DFT results

Calculations on N solute at an asymmetric (10 -6 -4 1)/(8 -6 -2 -9) boundary (θ = 70°) in HCP Ru (lowest-lying configuration found, 3.97 solute atoms nm⁻²) with LAK + Landauer transport (remark: the same calculation in r2SCAN missed its lab check on pure metals' clean boundaries; the solute changed the boundary's structure; a lower structure may exist) yield a ΔγGB (specific resistance change from the clean GB) of 0.089 fΩ m², a resistance-area product of 0.854 fΩ m², a mean electron reflection probability for incidence from the (10 -6 -4 1) grain of 54.7 %, a mean electron reflection probability for incidence from the (8 -6 -2 -9) grain of 60.2 % and a Landauer conductance per unit area of 0.6723 ×10¹⁵ S/m².
Calculations on C_i at the bcc Mo Σ33 (-2 -13 5)/(-3 -3 2) asymmetric boundary (33.6°) (position 16 in the MLIP stability order of 76 sites (most stable = 1), coverage of 0.72 solute atoms per nm²) with LAK + Landauer transport (remark: the same calculation in r2SCAN missed its lab check on pure metals' clean boundaries) yield a ΔγGB (specific resistance change from the clean GB) of 0.070 fΩ m², a resistance-area product of 0.956 fΩ m², a mean electron reflection probability for incidence from the (-2 -13 5) grain of 53.1 %, a mean electron reflection probability for incidence from the (-3 -3 2) grain of 52.6 % and a Landauer conductance per unit area of 0.5527 ×10¹⁵ S/m².
With LAK + Landauer transport, we obtain for N at the Σ11 (113)[1-10] symmetric tilt grain boundary in fcc Ir (interstitial, 2.72 solute atoms per nm²) (remark: the same calculation in r2SCAN missed its lab check on pure metals' clean boundaries; may not be converged) a ΔγGB (specific resistance change from the clean GB) of 0.084 fΩ m², a resistance-area product of 0.382 fΩ m², a ⟨R⟩, average electron reflection probability of 43.4 % and a Landauer conductance per unit area of 1.135 ×10¹⁵ S/m².
With r2SCAN + Landauer transport, we obtain for O at the Σ9 (111)/(-1-15)[1-10] asymmetric tilt grain boundary in fcc Cu (interstitial, 3.01 solute atoms per nm²) (remark: this method missed its lab check on pure metals' clean boundaries; a lower structure may exist; may not be converged) a ΔγGB (specific resistance change from the clean GB) of 0.363 fΩ m², a resistance-area product of 0.505 fΩ m², a mean electron reflection probability for incidence from the (111) grain of 35.8 %, a mean electron reflection probability for incidence from the (-1-15) grain of 36.6 % and a Landauer conductance per unit area of 0.7161 ×10¹⁵ S/m².